Computed values

| Crystal | Symmetry | Functional | Result |
|---|---|---|---|
| Cs4AgAuF | P21/m | DFT (r2SCAN) | cell volume per atom 49.5 Å³ per atom |
| ScCoGa2 | Pnma | DFT (r2SCAN) | cell volume per atom 15.3 Å³ per atom |
| K3AuI2 | #71 | r2SCAN+rVV10 | nearest-neighbour K–Au distance 3.35 Å; nearest-neighbour K–I distance 3.45 Å |
| RbKLi2Se2 | P4mm | r2SCAN+rVV10 shifted to the HSE06 gap | index of refraction at 589 nm for light polarized perpendicular to the c-axis 2.06; refractive index along the c axis at 589 nm 2.07 |